According to r²SCAN+rVV10, C16H12N2O5Zn (P2_1) has an elastic constant (C44) of 1.1 GPa, an elastic constant (C55) of 17.2 GPa, an elastic constant (C66) of 3.5 GPa, an elastic constant (C15) of 4.1 GPa, an elastic constant (C25) of -3.1 GPa and an elastic constant (C35) of -2.4 GPa.
According to DFT-r2SCAN, KScO2 (R-3m) has an electrons per atom (filled shells, K 3p) of 6.0, a band centre from the valence band top (filled shells, K 3p) of -12.38 eV, an electrons per atom (filled shells, Sc 3d) of 1.2, a band centre from the valence band top (filled shells, Sc 3d) of -1.88 eV, an electrons per atom (filled shells, O 2p) of 5.1 and a band centre from the valence band top (filled shells, O 2p) of -1.41 eV.
According to DFT-r2SCAN, LaY4Sc2 (P1) has a mean Bader charge (La) of 0.05 e, a mean Bader charge (Y) of 0.30 e and a mean Bader charge (Sc) of -0.62 e.
At the r²SCAN+U level, BiCoVO5 (P-1) shows a shear modulus of 32.9 GPa, a Young's modulus of 83.6 GPa, a Poisson ratio of 0.27, a density of 6.07 g/cm³, a hydrostatic bulk modulus of 58.4 GPa and a universal anisotropy index of 1.9.
At the r²SCAN+rVV10 level, Rb2MnNp3S8 (R3m) shows an electron effective mass of 44.00 electron masses.
According to DFT-r2SCAN, Y3Pd2Ag2 (Cmmm) has a unscreened plasma energy of free electrons of 4.25 eV, a least unscreened plasma energy over polarisations of 3.76 eV, a lowest plasmon of 11.14 eV, a plasmonic quality −ε1/ε2 at 633 nm of 0.35, a sunlight absorbed by an opaque piece of 42 % and a daylight through a 10 nm film of 42 %.
According to r²SCAN shifted to the HSE06 gap + spin-orbit coupling, FrP2IO8 (C2/m) has a refractive index at long wavelengths of 1.90, an electronic permittivity of 3.59, a refractive index at 589 nm of 1.97, a birefringence at long wavelengths of 0.090, a birefringence at 589 nm of 0.114 and a Abbe number of 14.
At the r²SCAN+rVV10 level, AgMg2SnSe4 (I-42m) shows a theoretical band gap of 0.00 eV.
According to DFT-r2SCAN, Ti2Rh3Sn (P-3m1) has a states at the Fermi level of 0.73 per eV per atom.
At the r²SCAN shifted to the HSE06 gap level, Ag2CdGeS4 (Pmn21) shows a refractive index at long wavelengths of 2.44, an electronic permittivity of 5.95, a refractive index at 589 nm of 2.70, a birefringence at long wavelengths of 0.075, a birefringence at 589 nm of 0.205 and an onset of direct absorption at 1 per μm of 1.94 eV.
At the r²SCAN+rVV10 level, Y5BiSe5 (C2/m) shows a nearest neighbours (Y–Se) of 2.84 Å and a nearest neighbours (Y–Bi) of 2.93 Å.
According to DFT-r2SCAN, Hf4GePN2 (P-6m2) has a formation energy of -1.37 eV per atom.